Computed values

Formula	Symmetry	System	Functional	Remark	Result
aqueous-phase reaction of OH⁻ and N(CH₃)₄⁺ with the silicon cluster model SiF₃-SiH₃ that breaks the Si–Si bond	-	3 further explicit waters, etchant at 1 mol/L, its parts already together, associative path	r2SCAN-D4/SMD//B3LYP-D4	this method missed its lab check; no saddle was found, so a constrained structure stands in for it	ΔG at 25 °C from the separated reactants to the first transition state (Si–O bond formation with hydrogen transfer) 32.8 kJ/mol
titanium diboride	P6/mmm	cleavage along the (10-11) plane, AlB2-type structure, cut between atomic planes 1.36 Å apart, with B outermost on both sides	r2SCAN	-	broken-bond density 55.7 per nm²; longitudinal stiffness coefficient C_nnnn along the plane normal n 623 GPa
rhodium monosilicide	Pnma	W solute, rich limits set by the pure elements or spontaneous vacancies, ignoring other compounds	RPBE on r2SCAN geometries	the same calculation in r2SCAN missed its lab check; this route is in doubt	activation energy for Rh-vacancy-mediated diffusion at equilibrium under Rh-rich conditions, referenced to the most stable site 5.54 eV; equilibrium activation energy for diffusion by the Rh vacancy mechanism, relative to its most stable site (Si-rich limit) 3.43 eV
m-hafnium(IV) oxide	-	Os dopant on a Hf site, charge +2, spin 1, about C1 symmetry, nucleus: O with 1 Os at 1.93 Å and 2 Hf at 2.17 to 2.19 Å, 1.93 Å from the atom with the most spin	HSE06	-	isotropic hyperfine interaction with the oxygen-17 nucleus -6.76 MHz; ¹⁷O anisotropic hfi parameter (A∥ − a)/2 -11.0 MHz; quadrupolar coupling constant χ of oxygen-17 -6.08 MHz; asymmetry parameter of the electric-field-gradient (EFG) tensor 0.23; integrated spin magnetization in the atom's Voronoi volume 0.180 electrons; s contribution to the site's PAW-sphere spin magnetisation 0.003 electrons
adsorbed AlClI₂ → adsorbed AlI₂ + adsorbed Cl on η2-CuAl(001) with Al/Cu termination, lattice axes labelled so that b < c < a	-	-	harmonic transition-state theory on rev-vdW-DF2	this method missed its lab check on barriers	log10 of the rate constant of the forward reaction in s⁻¹ at 200 °C 9.7; log10 of the rate constant of the forward reaction in s⁻¹ at 300 °C 10.2; log10 of the rate constant of the forward reaction in s⁻¹ at 400 °C 10.6; log10(k_rev/s⁻¹) at 300 °C, per site at unit coverages 10.4; log10 of the probability of reaction per surface impingement from the gas at 300 °C 0.0
Si(CH₃)₃–NHSiH₃ + H2O (aqueous Si–N cleavage assisted by NH₃, SiCN cluster model)	-	3 further explicit waters, etchant at 1 mol/L, associative path	ωB97M-V/SMD//B3LYP-D4	this method missed its lab check; the change with temperature is unreliable; ωB97M-V's Si-N barriers are far below those from measured etch rates	Gibbs free energy barrier at 80 °C (largest rise from the reactants or any preceding minimum) 128.1 kJ/mol; log10 of the Eyring rate constant per bond (s⁻¹) at 80 °C and 1 M etchant -6.1
gaseous ClF4	-	name: chlorine tetrafluoride	G0W0@ωB97X-D3(BJ)//ωB97X-D3(BJ)	not checked against measurements	IE of occupied level 7, numbered from the top with degenerate levels merged 16.6 eV; IE of occupied level 8, numbered from the top with degenerate levels merged 17.1 eV; IE of occupied level 9, numbered from the top with degenerate levels merged 17.8 eV; IE of occupied level 10, numbered from the top with degenerate levels merged 19.0 eV; IE of occupied level 11, numbered from the top with degenerate levels merged 19.9 eV; IE of occupied level 12, numbered from the top with degenerate levels merged 20.8 eV
α-cristobalite SiO₂(101) at 4.9 Si-H groups/nm²	-	etch step (*O)3SiH + H2O(g) → (*O)2SiH(OH) + *OH (H2O breaking the Si-O back bond), 1.63 nm² cell	rev-vdW-DF2//r2SCAN+rVV10	r2SCAN+rVV10 missed its lab check on barriers	E(TS) − E(adsorbed reactants) 1.37 eV; ΔE_TS vs. isolated reactants 1.15 eV; E_a,rev 0.60 eV; overall E_a (max. rise from any state to a later state) 1.37 eV
non-crystalline In–Ga–Zn oxide with [In]:[Ga]:[Zn] = 3:2:1	-	O atom (neighbours Ga at 1.89 Å (which has 4 O), In at 2.25 Å (5 O), In at 2.35 Å (6 O), In at 2.36 Å (5 O); 2.48 Å from the defect) at an O vacancy holding one H (charge +1; as H on metal; the missing O was bonded to 4 In; nearest metals In at 2.0 Å, In at 2.2 Å, In at 2.2 Å, In at 2.3 Å and Ga at 3.3 Å)	LAK ΔSCF on r2SCAN geometries	not checked against measurements; a learned potential made the glass; without the cell's charged background, about 0.2 eV higher per unit of positive charge	ΔBE(O 1s) relative to the O mean in the defect-free film -0.09 eV
bare WC(0001), ending in W	-	ordered monolayer of the phosphonic acid C12H27O3P (R-PO(OH)2 → RPO3H* + ½ H2, R = dodecyl), 4.55 molecules per nm², 1 per cell	rev-vdW-DF2	-	gauche defect count of the molecular tails 0 per cell; average number of bonds to the surface 3 per molecule; average distance from the adsorbate's O to the surface W atoms it is bonded to 2.25 Å
amorphous gallium zinc oxide with an atomic Ga:Zn ratio of 1:1	-	O atom (bonded to 1 Ga and 2 Zn; to 2 Ga and 2 Zn without the defect; 1.90 Å from the defect) at an O vacancy (charge +2; the missing O was bonded to 2 Ga and 1 Zn; nearest metals Ga at 1.9 Å, Zn at 2.0 Å, Ga at 2.7 Å, Ga at 3.3 Å and Zn at 3.4 Å)	r2SCAN	such values missed their lab check; a learned potential made the glass	¹⁷O C_Q 2.74 MHz; EFG tensor asymmetry 0.86
zinc-blende GaP	F-43m	Ga on P's site, charge 0, spin 1, about C3v symmetry, nucleus: P with 4 Ga at 2.36 Å, 7.72 Å from the atom with the most spin, mean of 6 alike	r2SCAN on HSE06 geometries	the ground state is unsure; the isotropic part lacks core polarization	³¹P Fermi contact hyperfine constant 11.2 MHz; ³¹P anisotropic hyperfine coupling constant b (A∥ = a + 2b) 3.84 MHz
CH3O adsorbed on Mo(110) precovered with 6.2 O per nm²	-	1.12 nm² cell	r2SCAN+rVV10//rev-vdW-DF2	the same calculation in rev-vdW-DF2 missed its lab check on clean surfaces	energy of formation from CH₄(g), H₂O(g) and H₂(g) -0.52 eV; E_ads − E_ads(clean surface), positive if weaker 0.05 eV
polar α-In₂Se₃-type monolayer Ga₂Se₃ covered with a monolayer of SnSe₂	-	1×1 on 1×1 cells, the polar layer strained to fit, as the polar layer's dipole switches from away from SnSe2 to toward it	rev-vdW-DF2	not checked against measurements; rough, as the gap is nearly or fully closed	Δ[φ(vacuum above) − φ(vacuum below)] 1.861 V
amorphous indium zinc oxide with an atomic In:Zn ratio of 1:1	-	In atom (bonded to 6 O; 2.73 Å from the defect) at an O vacancy with one H 2.2 Å away (charge -1; as H on metal; the missing O was bonded to 2 In and 1 Zn; the metals nearest to the vacant site are In at 1.6 Å, In at 1.8 Å, Zn at 2.3 Å, In at 3.2 Å and In at 3.3 Å)	HSE06 on r2SCAN geometries	such values missed their lab check, which had only other elements; a learned potential made the glass; the structure isn't a minimum in HSE06; it may ionize in a larger cell; metals trap two of the electrons, and in HSE06 such forms are almost never as stable as charge +1	nuclear quadrupole interaction constant C_Q(¹¹⁵In) 107 MHz
interstitial Ge defect in the near-interface region of a HfO₂/SiO₂/Si₀.₇₅Ge₀.₂₅(001) stack with the Si₀.₇₅Ge₀.₂₅ strained to match Si	-	0.9 Å into the Si0.75Ge0.25 from interface 4, the lower (001) face of Si0.75Ge0.25 against SiO2, bonded to 3 O at charge +2, bonded to 2 Si at charge -1	HSE06	one site in one model; this method missed its lab check	Fermi contact coupling of 73Ge at the atom carrying the most spin, charge state -1 12.0 MHz